We ran MACE-MPA-0 (machine-learned potential) on GeO4Zr in Cmmm and found that its shear modulus (Hill average) is 96.34 GPa, its Young's modulus (Hill average) is 248.4 GPa, its Poisson's ratio (Hill average) is 0.289, its longitudinal speed of sound in a polycrystal is 7.707 km/s, its transverse speed of sound in a polycrystal is 4.198 km/s and its elastic Debye temperature is 617.0 K.
When AlGaIn2SSe3 in Cm is calculated with rVV10, the volume is 27.1 Å³ per atom.
We ran rVV10 on SSeTe2Zr2 in P3m1 and found that its elastic constant C33 is 41.72 GPa, its elastic constant C44 is 10.84 GPa and its Poisson's ratio (Hill average) is 0.250.
When Pb2SnZnSe4 in Pm is calculated with MACE-MPA-0 (machine-learned potential), the volume is 32.8 Å³ per atom.
When Mg2SnSiN4 in I-42m (at 10 GPa) is calculated with HSE06, the theoretical smallest direct gap is 3.606 eV.
When N2SeZr2 in P6_3/mmc is calculated with PBEsol, the volume is 14.9 Å³ per atom.
When B4CO4 in I-4 is calculated with SevenNet-l3i5+D3(BJ) (machine-learned potential) (remark: without LO-TO splitting), the highest zone-center phonon is 1093 cm⁻¹.
When MnAuF6 in R-3 is calculated with r²SCAN, the volume is 13.0 Å³ per atom.
When GeO4W in I4_1md is calculated with PBEsol, the volume is 10.8 Å³ per atom.
When BCoPtY2 in P4/mmm (+1.5% biaxial strain parallel to (110)) is calculated with MACE-MPA-0 (machine-learned potential), the energy relative to the unstrained cell is 5.100 meV/atom and the mean in-plane stress, positive in tension is 2.860 GPa.
We ran HSE12s on PbSeSnTe in Pmn2_1 and found that its theoretical smallest direct gap is 0.987 eV.
We ran PET-MAD-S 1.6 (machine-learned potential) on IrRhW2 in Cmmm and found that its bulk modulus is 272 GPa.
When AgAlSTe in I2_12_12_1 is calculated with HSE06, the theoretical band gap is 1.94 eV.
We ran r²SCAN on AlPRu2 in P4/mmm and found that its density of states within about 0.2 eV of the Fermi level is 0.160 states/eV per atom, its mean Fermi velocity is 8.054 10⁵ m/s, its Drude plasma energy (mean over directions) is 5.596 eV, its Drude plasma energy (in the basal plane) is 6.039 eV, its Drude plasma energy (along c) is 4.585 eV and its resistivity times mean free path, ρλ (mean over directions) is 15.53 10⁻¹⁶ Ω m².
We ran PBEsol on BaSr2ZnSi2O8 in P-3m1 (-2.25% biaxial strain in the (11-20) plane, other dimensions held) and found that its energy relative to the unstrained cell is 12.36 meV/atom and its mean in-plane stress, positive in tension is -7.220 GPa.
When CrTa5 in P4/mmm is calculated with PET-OMat-S (machine-learned potential) (remark: without LO-TO splitting), the highest zone-center phonon is 229 cm⁻¹.